Relaxed structures from a DFT study of interstitial H at the In core of the 30° Shockley partial in InP (F-43m)

They can include metastable forms and reference structures, such as a clean host or a free molecule. Learned potentials proposed many of the starting structures, and made any amorphous part.

The defect in the dipole's cell (HIn288P288, charge +2, net moment 1 μB), relaxed in r2SCAN:
577
Lattice="22.3452 -20.4671 0.9988 21.172 20.4671 -0.9253 0 0 16.707" pbc="T T T"
P 13.007 9.786 -0.401
P 27.512 9.783 -0.254
In 15.434 10.628 -0.279
In 29.908 10.645 -0.343
P 15.465 13.195 -0.261
In 17.967 3.838 -0.152
P 17.894 6.389 -0.225
P 25.142 6.376 -0.19
In 20.311 7.229 -0.188
In 27.542 7.233 -0.246
P 20.284 9.785 -0.208
In 22.696 10.631 -0.201
P 22.698 13.187 -0.166
In 17.892 14.038 -0.177
In 25.104 14.039 -0.199
P 22.808 2.968 -0.101
In 25.207 3.823 -0.122
P 17.965 16.599 -0.088
P 25.129 16.593 -0.118
In 20.391 17.471 -0.064
In 15.86 0.444 0.039
In 22.943 0.417 0.033
P 13.522 -0.477 0.142
In 20.702 -2.98 0.175
In 13.549 -3.031 0.294
In 27.978 -3 0.257
P 30.528 -7.234 0.4
P 32.98 -3.746 0.384
In 11.176 -6.561 0.484
In 32.948 -6.341 0.493
P 11.226 -4.047 0.495
P 8.738 -7.282 0.619
In 6.346 -3.004 0.737
In 35.441 -2.989 0.839
P 6.391 -0.442 0.87
In 4.058 0.471 0.987
P 42.949 -0.436 1.087
In 40.559 0.432 1.147
P 4.407 3.004 1.243
P 35.803 -0.468 1.306
In 6.861 3.832 1.305
P 6.921 6.388 1.423
In 35.975 3.92 1.501
P 9.973 -0.635 1.631
P 35.984 6.46 1.552
In 9.36 7.199 1.62
In 33.58 0.676 1.688
P 11.891 2.922 1.719
P 33.558 3.194 1.726
In 31.132 7.315 1.721
P 31.129 9.851 1.737
In 11.793 10.66 1.668
In 14.301 3.825 1.847
P 14.244 6.383 1.767
P 28.76 6.393 1.835
P 16.653 9.787 1.82
In 26.308 10.633 1.843
In 28.815 3.837 1.89
P 21.524 6.38 1.908
In 16.667 7.228 1.852
In 23.932 7.228 1.898
P 23.903 9.783 1.885
In 19.073 10.631 1.879
P 19.093 13.191 1.913
P 26.304 13.187 1.876
In 21.508 14.045 1.932
P 19.184 2.978 1.959
P 26.425 2.973 1.969
In 21.593 3.825 1.977
P 21.566 16.604 2.02
In 23.979 17.471 1.996
P 24.166 -0.443 2.13
P 31.343 -0.433 2.054
In 12.242 0.412 2.144
In 19.351 0.43 2.141
In 26.553 0.422 2.111
In 21.941 -16.614 2.24
P 16.951 -0.423 2.189
P 19.528 -17.478 2.282
P 22.007 -14.057 2.331
In 24.426 -13.207 2.34
In 21.995 -6.389 2.343
P 21.926 -3.835 2.269
In 17.103 -2.975 2.302
In 24.335 -2.994 2.281
In 17.218 -13.171 2.392
P 17.207 -10.624 2.424
P 24.446 -10.648 2.373
In 19.617 -9.783 2.375
In 26.868 -9.807 2.42
P 19.584 -7.23 2.36
P 26.859 -7.244 2.391
In 14.754 -6.395 2.448
P 14.71 -3.84 2.41
P 29.244 -3.832 2.368
In 31.666 -2.966 2.417
In 29.28 -6.399 2.467
In 9.961 -3.099 2.477
P 31.726 -10.691 2.566
In 12.374 -9.802 2.567
P 12.357 -7.257 2.609
P 34.164 -7.227 2.607
In 7.532 -6.433 2.716
In 36.603 -6.429 2.826
P 7.558 -3.883 2.776
In 7.82 0.431 2.802
P 36.672 -3.867 2.914
In 39.115 -3.016 3.01
P 2.972 -0.437 3.095
In 0.587 0.439 3.148
P 39.406 -0.466 3.239
In 37.054 0.419 3.363
P 8.134 2.929 3.378
P 37.125 2.987 3.561
In 10.592 3.723 3.747
P 10.583 6.307 3.731
In 34.779 7.287 3.656
In 32.355 3.999 3.831
P 32.351 6.52 3.797
In 13 7.207 3.837
P 13.006 9.783 3.776
In 29.92 10.672 3.837
In 27.548 7.244 3.925
P 27.523 9.797 3.922
In 15.433 10.623 3.903
P 15.462 13.187 3.926
P 15.525 2.973 3.972
P 30.024 2.992 3.981
In 17.95 3.821 4.03
In 25.213 3.831 4.049
P 17.886 6.378 3.953
P 25.149 6.384 3.986
In 20.304 7.226 3.989
P 20.284 9.784 3.97
In 22.698 10.637 3.975
P 22.713 13.197 4.011
In 17.887 14.033 4.006
In 25.122 14.056 3.978
P 22.817 2.973 4.073
P 17.951 16.593 4.102
P 25.188 16.617 4.059
In 20.374 17.46 4.12
P 20.585 -0.434 4.219
P 27.768 -0.447 4.211
In 15.66 0.428 4.238
In 22.975 0.423 4.21
In 30.143 0.433 4.157
P 23.13 -17.471 4.327
In 25.554 -16.61 4.337
In 18.351 -16.606 4.388
P 25.629 -14.054 4.433
In 20.811 -13.196 4.427
P 23.211 -7.237 4.439
P 18.319 -3.835 4.383
P 25.569 -3.842 4.385
In 20.719 -2.985 4.353
In 27.985 -2.996 4.429
P 13.221 -0.432 4.37
P 18.4 -14.049 4.468
In 28.054 -13.211 4.502
P 20.818 -10.639 4.462
P 28.09 -10.648 4.52
In 16.006 -9.787 4.524
In 23.233 -9.794 4.458
P 15.976 -7.239 4.519
In 18.38 -6.387 4.451
In 25.629 -6.4 4.467
In 13.475 -2.981 4.476
P 13.604 -10.644 4.619
In 30.517 -9.807 4.634
P 30.53 -7.229 4.574
P 32.986 -3.747 4.558
In 11.113 -6.349 4.671
In 32.949 -6.339 4.667
P 11.057 -3.761 4.688
P 8.731 -7.247 4.798
In 6.433 -2.997 4.906
In 35.448 -2.998 4.99
P 6.731 -0.437 4.997
In 4.286 0.429 5.136
In 33.546 0.672 5.155
P 42.906 -0.448 5.288
P 35.787 -0.465 5.397
In 40.536 0.436 5.36
P 4.442 2.984 5.41
In 6.883 3.816 5.463
P 6.932 6.379 5.586
In 35.971 3.929 5.654
P 35.984 6.465 5.732
In 9.364 7.201 5.789
In 11.795 10.661 5.844
P 11.841 2.888 5.927
P 33.58 3.115 5.862
P 14.23 6.36 5.948
In 31.136 7.31 5.9
P 31.13 9.847 5.914
In 14.273 3.795 6.036
In 28.799 3.852 6.05
P 28.757 6.403 6.011
In 16.657 7.215 6.03
P 16.649 9.777 6.001
In 26.305 10.629 6.016
P 19.187 2.978 6.13
P 26.418 2.972 6.145
In 21.595 3.827 6.148
P 21.524 6.38 6.082
In 23.931 7.228 6.071
P 23.9 9.781 6.06
In 19.071 10.626 6.057
P 19.094 13.187 6.092
P 26.297 13.18 6.057
In 21.51 14.044 6.106
P 31.468 -0.388 6.241
P 21.572 16.603 6.193
In 23.984 17.479 6.158
P 16.966 -0.433 6.285
P 24.174 -0.44 6.316
In 19.358 0.429 6.275
In 26.565 0.421 6.288
In 21.941 -16.607 6.425
P 19.528 -17.475 6.467
P 22.006 -14.051 6.51
In 24.422 -13.195 6.519
P 24.447 -10.638 6.549
P 19.585 -7.228 6.544
In 21.997 -6.388 6.524
P 14.709 -3.851 6.535
P 21.93 -3.833 6.454
P 29.256 -3.823 6.54
In 17.101 -2.984 6.457
In 24.341 -2.992 6.46
In 17.221 -13.171 6.567
P 17.207 -10.623 6.609
In 19.618 -9.782 6.556
In 26.87 -9.799 6.6
P 26.865 -7.237 6.567
In 14.758 -6.403 6.604
In 29.287 -6.391 6.642
In 31.672 -2.933 6.579
In 12.104 0.404 6.566
P 31.728 -10.689 6.74
In 12.375 -9.81 6.698
P 12.359 -7.267 6.697
P 34.162 -7.226 6.782
In 7.525 -6.445 6.908
In 9.926 -3.097 6.918
In 36.598 -6.418 7.005
P 7.527 -3.9 6.998
P 36.655 -3.849 7.093
In 39.098 -3.004 7.192
P 2.999 -0.426 7.194
In 7.68 0.448 7.229
In 0.606 0.439 7.287
P 39.311 -0.445 7.427
In 36.944 0.476 7.499
P 8.09 2.966 7.579
P 9.932 -0.625 7.743
P 37.111 3.017 7.731
In 34.769 7.309 7.828
In 10.561 3.743 7.944
In 32.346 3.938 7.941
P 10.575 6.322 7.909
P 32.361 6.475 7.966
In 12.997 7.212 8.014
P 13.006 9.787 7.951
In 29.907 10.647 8.015
P 15.555 2.977 8.146
P 17.894 6.389 8.13
In 27.536 7.238 8.101
P 20.285 9.784 8.148
P 27.51 9.787 8.099
In 15.433 10.631 8.079
P 15.462 13.2 8.103
P 22.803 2.969 8.249
P 30.002 3.008 8.151
In 17.967 3.838 8.202
In 25.199 3.827 8.222
P 25.139 6.379 8.162
In 20.311 7.229 8.166
In 22.697 10.63 8.153
P 22.7 13.186 8.19
In 17.889 14.043 8.18
In 25.105 14.037 8.156
P 25.131 16.592 8.238
In 30.168 0.466 8.274
P 17.956 16.607 8.275
In 20.386 17.472 8.294
P 20.537 -0.429 8.397
P 27.8 -0.442 8.383
In 15.858 0.444 8.392
In 22.939 0.417 8.381
P 23.14 -17.473 8.501
In 25.566 -16.612 8.499
In 20.702 -2.981 8.528
P 13.522 -0.477 8.496
In 18.353 -16.603 8.568
P 25.632 -14.056 8.6
P 18.398 -14.049 8.646
In 20.81 -13.195 8.606
P 20.821 -10.64 8.639
In 23.236 -9.793 8.637
P 23.217 -7.236 8.616
In 18.365 -6.382 8.629
In 25.634 -6.397 8.644
P 18.296 -3.827 8.561
P 25.579 -3.837 8.562
In 13.548 -3.031 8.648
In 27.996 -2.995 8.601
In 28.062 -13.224 8.67
P 28.09 -10.657 8.695
In 15.99 -9.78 8.701
P 15.956 -7.228 8.699
P 32.965 -3.757 8.731
P 13.576 -10.611 8.796
In 30.516 -9.813 8.81
P 30.524 -7.234 8.751
In 11.176 -6.562 8.838
In 32.944 -6.351 8.843
P 11.226 -4.048 8.848
P 8.738 -7.281 8.975
In 6.348 -3.003 9.092
In 35.412 -3.012 9.173
P 6.394 -0.441 9.227
In 4.063 0.471 9.347
P 42.922 -0.433 9.453
In 40.525 0.432 9.523
P 35.702 -0.448 9.56
P 4.409 3.005 9.599
In 6.862 3.832 9.66
In 35.983 3.936 9.838
P 6.922 6.389 9.776
P 35.975 6.468 9.901
P 9.975 -0.635 9.986
In 33.534 0.678 9.982
P 33.561 3.16 10.049
In 9.36 7.2 9.974
In 11.794 10.658 10.022
P 11.892 2.923 10.073
P 14.244 6.384 10.12
In 31.141 7.295 10.065
P 31.132 9.835 10.088
In 14.302 3.826 10.201
In 28.781 3.861 10.232
P 28.755 6.408 10.185
In 16.668 7.229 10.207
P 16.653 9.789 10.176
P 23.903 9.782 10.239
In 19.074 10.632 10.233
In 26.308 10.632 10.197
P 26.305 13.186 10.23
P 19.183 2.977 10.312
P 26.408 2.971 10.315
In 21.592 3.825 10.33
P 21.523 6.379 10.261
In 23.931 7.228 10.252
P 19.093 13.192 10.266
In 21.509 14.045 10.286
In 23.98 17.47 10.35
P 31.367 -0.441 10.426
In 26.552 0.421 10.441
P 21.567 16.603 10.374
P 16.949 -0.424 10.541
P 24.165 -0.444 10.471
In 12.244 0.412 10.499
In 19.349 0.429 10.492
P 19.525 -17.478 10.645
In 21.942 -16.613 10.6
P 21.928 -3.835 10.621
In 24.338 -2.994 10.631
P 22.006 -14.057 10.687
In 17.217 -13.172 10.743
In 24.425 -13.207 10.694
P 24.446 -10.647 10.727
In 19.615 -9.784 10.728
P 19.584 -7.231 10.712
P 26.86 -7.243 10.744
In 21.995 -6.389 10.696
P 29.245 -3.83 10.724
In 17.102 -2.976 10.655
P 17.204 -10.625 10.777
In 26.868 -9.806 10.774
In 14.753 -6.398 10.801
In 29.282 -6.4 10.822
P 14.709 -3.843 10.763
In 9.962 -3.099 10.831
In 31.675 -2.996 10.782
P 31.726 -10.69 10.919
In 12.375 -9.808 10.919
P 12.357 -7.263 10.963
P 34.16 -7.228 10.96
In 7.532 -6.432 11.071
P 7.559 -3.882 11.13
In 36.592 -6.407 11.182
In 7.825 0.431 11.157
P 36.638 -3.833 11.276
In 39.088 -3.004 11.363
P 2.967 -0.437 11.449
In 0.581 0.438 11.502
P 39.272 -0.44 11.588
In 36.906 0.478 11.706
P 8.136 2.93 11.732
P 37.096 3.023 11.92
In 34.774 7.276 12.016
In 10.594 3.724 12.101
P 10.584 6.308 12.085
P 32.352 6.482 12.142
P 13.006 9.785 12.13
In 32.312 3.955 12.155
In 13.001 7.209 12.191
In 29.922 10.666 12.186
P 15.526 2.972 12.326
P 29.977 3.005 12.323
P 17.887 6.377 12.307
P 25.148 6.383 12.34
In 20.305 7.225 12.344
In 27.546 7.245 12.283
P 20.286 9.783 12.323
P 27.524 9.797 12.277
In 15.431 10.631 12.254
In 22.698 10.636 12.33
P 15.458 13.199 12.275
In 25.123 14.055 12.331
P 22.815 2.972 12.426
In 17.951 3.819 12.384
In 25.21 3.83 12.405
P 22.714 13.195 12.364
In 17.884 14.039 12.354
P 17.944 16.601 12.444
P 25.19 16.616 12.411
P 27.74 -0.453 12.548
In 30.093 0.465 12.466
In 20.369 17.464 12.468
P 20.583 -0.436 12.568
In 15.661 0.428 12.593
In 22.972 0.421 12.555
P 23.13 -17.473 12.684
In 18.344 -16.602 12.744
In 25.554 -16.611 12.692
P 18.317 -3.838 12.736
P 25.564 -3.845 12.738
In 20.718 -2.987 12.705
P 13.222 -0.432 12.724
P 25.627 -14.055 12.787
P 18.39 -14.047 12.823
In 20.805 -13.197 12.781
P 20.814 -10.64 12.815
In 23.23 -9.797 12.811
P 23.208 -7.239 12.792
In 18.377 -6.39 12.804
In 25.626 -6.404 12.821
In 13.476 -2.982 12.83
In 27.979 -3.001 12.783
In 28.053 -13.214 12.855
P 28.087 -10.651 12.874
In 16.001 -9.793 12.878
P 15.974 -7.244 12.872
P 30.525 -7.235 12.93
P 32.975 -3.764 12.926
P 13.599 -10.654 12.973
In 30.515 -9.812 12.987
In 11.113 -6.352 13.024
In 32.947 -6.356 13.025
P 11.058 -3.763 13.042
P 8.733 -7.252 13.15
In 6.434 -2.997 13.259
P 6.733 -0.437 13.349
In 35.417 -2.964 13.366
In 4.289 0.429 13.485
P 42.87 -0.442 13.626
In 40.489 0.437 13.688
P 35.637 -0.407 13.766
P 4.444 2.983 13.763
In 6.885 3.816 13.816
P 6.932 6.379 13.939
In 35.951 3.924 14.04
P 35.974 6.461 14.097
In 9.364 7.201 14.143
P 33.532 3.17 14.216
In 31.138 7.3 14.246
In 11.795 10.661 14.2
P 11.842 2.888 14.281
P 14.23 6.36 14.302
P 16.649 9.778 14.348
P 31.131 9.839 14.261
In 14.274 3.795 14.389
In 28.797 3.848 14.437
P 21.525 6.378 14.436
P 28.757 6.398 14.366
In 16.657 7.216 14.381
In 23.933 7.226 14.428
P 23.901 9.78 14.414
In 19.071 10.627 14.407
In 26.306 10.627 14.372
P 19.093 13.188 14.438
P 26.298 13.179 14.411
P 31.265 -0.469 14.541
P 19.189 2.977 14.485
P 26.415 2.969 14.5
In 21.598 3.825 14.504
In 21.509 14.045 14.456
P 21.572 16.605 14.539
In 23.983 17.48 14.507
P 16.969 -0.434 14.639
In 19.362 0.428 14.629
In 26.547 0.418 14.637
In 33.487 0.682 14.57
P 24.16 -0.444 14.665
P 19.514 -17.477 14.819
In 21.929 -16.61 14.777
P 21.925 -3.837 14.807
In 17.101 -2.984 14.811
In 24.335 -2.996 14.813
P 21.999 -14.055 14.863
In 17.212 -13.175 14.927
In 24.416 -13.2 14.872
P 24.441 -10.644 14.903
In 19.614 -9.785 14.91
P 19.581 -7.232 14.897
P 26.853 -7.248 14.922
In 21.993 -6.392 14.878
P 14.71 -3.852 14.889
P 29.227 -3.846 14.901
In 31.645 -2.989 14.949
In 12.104 0.404 14.919
P 17.203 -10.626 14.964
In 26.864 -9.809 14.954
In 14.758 -6.405 14.958
In 29.274 -6.411 15
P 31.728 -10.689 15.094
In 12.375 -9.814 15.053
P 12.359 -7.27 15.05
P 34.163 -7.227 15.14
In 7.526 -6.447 15.259
In 9.926 -3.098 15.27
In 36.596 -6.406 15.356
P 7.528 -3.901 15.35
P 36.652 -3.836 15.446
In 39.102 -3.006 15.542
P 2.995 -0.425 15.537
In 0.601 0.439 15.618
In 7.68 0.448 15.582
P 39.314 -0.45 15.773
In 36.935 0.421 15.885
P 8.09 2.966 15.933
P 9.931 -0.626 16.095
P 37.094 2.984 16.095
In 34.767 7.312 16.197
In 10.561 3.743 16.297
In 32.357 3.979 16.343
P 10.575 6.322 16.263
P 32.35 6.508 16.33
H 33.564 0.677 16.405
In 12.996 7.211 16.368
P 15.556 2.977 16.499
P 30.022 2.983 16.508
In 30.115 0.423 16.645
P 27.745 -0.452 16.741
P 23.138 -17.474 16.847
In 25.564 -16.613 16.85
P 20.541 -0.429 16.752
In 18.329 -16.613 16.921
P 18.296 -3.827 16.915
P 25.565 -3.847 16.917
P 18.392 -14.057 17.001
P 25.632 -14.057 16.952
In 20.804 -13.202 16.96
In 28.061 -13.225 17.023
P 28.091 -10.658 17.048
P 20.816 -10.645 16.993
In 23.231 -9.799 16.991
P 23.21 -7.242 16.97
In 18.366 -6.381 16.983
In 25.626 -6.404 16.999
In 15.99 -9.778 17.057
P 15.957 -7.226 17.054
P 13.577 -10.608 17.153
In 30.517 -9.813 17.164
